Computed values

Task: estimate the a learned potential, on slabs that it relaxed and DFT didn't result for tetragonal NdCsTe4 in P4/nbm (face: (0 0 1)).
Answer: weighted surface energy ⟨γ⟩ from the Wulff construction (slabs optimised with an ML potential, not with DFT) 0.42 J/m2, area fraction of the dominant facet family in the Wulff shape (MLIP-relaxed slabs, no DFT relaxation) 37 %, equilibrium crystal shape (ECS) flatness (slabs relaxed by ML potential, not DFT) 1.26, elongation of the Wulff construction from slabs optimized with a machine learning interatomic potential but not with DFT 1, Wulff shape sphericity (MLIP-relaxed slabs, no DFT relaxation) 0.91 and {001} contribution to the surface area of the equilibrium crystal shape (ECS), from slabs optimized with an ML potential rather than DFT 26 %

Task: estimate the a learned potential, on slabs that it relaxed and DFT didn't result for La2O2BrCl in P4mm.
Answer: weighted surface energy ⟨γ⟩ from the Wulff construction (slabs optimised with an ML potential, not with DFT) 0.57 J/m2, area fraction of the dominant facet family in the Wulff shape (MLIP-relaxed slabs, no DFT relaxation) 55 %, equilibrium crystal shape (ECS) flatness (slabs relaxed by ML potential, not DFT) 3.02, elongation of the Wulff construction from slabs optimized with a machine learning interatomic potential but not with DFT 1 and Wulff shape sphericity (MLIP-relaxed slabs, no DFT relaxation) 0.76